Calculated properties

trigonal RuCoNiAl6 [P-3m1, trigonal]; r²SCAN; DOS near EF (about ±0.4 eV): 0.493 states/eV per atom
orthorhombic Mg14SnSb [Amm2, orthorhombic], biaxially strained by -2.4% in the (001) plane; AM05; DOS near EF (about ±0.4 eV): 0.424 states/eV per atom
orthorhombic CrFePtPd [Pmm2, orthorhombic], lattice parameters set to CrFePtNi values; rSCAN; DOS near EF (about ±0.4 eV): 0.701 states/eV per atom; largest single-site spin moment (m_max): 3.130 Bohr magnetons
Zr3W3Al2C4 [P3m1]; GGA-PBEsol; DOS near EF (about ±0.4 eV): 0.420 states/eV per atom
trigonal TiSi2C2Sn [P3m1, trigonal]; DFT-LDA; DOS near EF (about ±0.4 eV): 0.441 states/eV per atom; spin polarisation of the electronic states near the Fermi level: 4.80 %; largest single-site spin moment (m_max): 0.263 Bohr magnetons
trigonal CoPd3Cu2Sn6 [P-3m1, trigonal], uniaxially strained by -2% along [0001]; GGA-PBE (remark: doubtful: the average over energy may be far from the value at the Fermi level itself, and can even change the other way); DOS near EF (about ±0.4 eV): 0.498 states/eV per atom
hexagonal ordered FeSn0.5Si0.5 [P-6m2, hexagonal], lattice parameters set to Fe2SnGe values; GGA-PBE; DOS near EF (about ±0.4 eV): 0.785 states/eV per atom; spin polarisation of the electronic states near the Fermi level: -45.30 %; largest single-site spin moment (m_max): 1.544 Bohr magnetons
monoclinic GaVTe4 [P2/m, monoclinic], uniaxially strained by -0.5% along [001]; PW91; DOS near EF (about ±0.4 eV): 0.566 states/eV per atom; largest single-site spin moment (m_max): 1.597 Bohr magnetons
monoclinic HfWN2 [Cm, monoclinic]; rev-vdW-DF2; DOS near EF (about ±0.4 eV): 0.360 states/eV per atom; energy per atom referenced to the C2/m atomic arrangement: 2.882 meV/atom
orthorhombic Mo3VS8 [Pmm2, orthorhombic], biaxially strained by -0.5% in the (010) plane; GFN1-xTB (tight binding) (remark: doubtful: it relaxed to a cell whose proportions differ from the given one's by over 8%); DOS near EF (about ±0.4 eV): 0.452 states/eV per atom; E_strained − E_unstrained: 0.376 meV/atom; mean biaxial stress (tension positive): -0.840 GPa
Ge4Si5C5 [Cm]; GGA-PBEsol; DOS near EF (about ±0.4 eV): 0.109 states/eV per atom
monoclinic ordered NiGe0.125Si0.875 [Cm, monoclinic], biaxially strained by -1% in the (001) plane; DFT-LDA; DOS near EF (about ±0.4 eV): 0.275 states/eV per atom